Simulation summary

r2SCAN+rVV10 run on HgPbAg2Se3S [No. 8] finished: shear modulus G = 10 GPa, Young's modulus of elasticity = 28 GPa
DFT (r2SCAN) run on ZnMg2Sc [No. 216] finished: shear modulus G = 37 GPa, Young's modulus of elasticity = 92 GPa
DFT (r2SCAN) run on SnScO2 [No. 166] finished: shear modulus G = 58 GPa, Young's modulus of elasticity = 150 GPa
r2SCAN+rVV10 run on Pb2SrBaO6 [No. 26] finished: shear modulus G = 57 GPa, Young's modulus of elasticity = 149 GPa
DFT (r2SCAN) run on Pt2Ni12Si7 [No. 174] finished: shear modulus G = 66 GPa, Young's modulus of elasticity = 180 GPa
DFT (r2SCAN) run on Sn3Ba2S8 [No. 12] finished: shear modulus G = 12 GPa, Young's modulus of elasticity = 34 GPa
DFT (r2SCAN) run on GdNaI4 [No. 13] finished: shear modulus G = 7 GPa, Young's modulus of elasticity = 17 GPa
DFT (r2SCAN) run on Ru2SrO6 [No. 162] finished: shear modulus G = 43 GPa, Young's modulus of elasticity = 113 GPa
r2SCAN+rVV10 run on Pd2Sb3Se [No. 164] finished: shear modulus G = 29 GPa, Young's modulus of elasticity = 76 GPa
r2SCAN+rVV10 run on Nb2PtTe6 [C2/m] finished: shear modulus G = 22 GPa, Young's modulus of elasticity = 56 GPa
DFT (r2SCAN) run on Ga5VTi6 [No. 10] finished: shear modulus G = 68 GPa, Young's modulus of elasticity = 172 GPa
DFT (r2SCAN) run on BeZnSi2N4 [No. 7] finished: shear modulus G = 150 GPa, Young's modulus of elasticity = 368 GPa